First-principles data

compound; case; functional; remark; share of the named motion in the band [%]
α-cristobalite SiO2(101) with 4.9 single silanols per nm²; "band of the skeletal bend at N bonded to two C and Hf (mixed with the torsion of CH3 bonded to N; Hf-N stretch of N bonded to two C and Hf; one mode per cell) at the reacting site after the step O-Hf(C5H5)(NMe2)2* → O-HfH(C5H5)(NMe2)* + MeN=CH2 (earlier: HfCp(NMe2)3 binds at O-H and loses NMe2 as HNMe2), 1.6 nm² cell"; r²SCAN+rVV10; the product may have lower forms; 25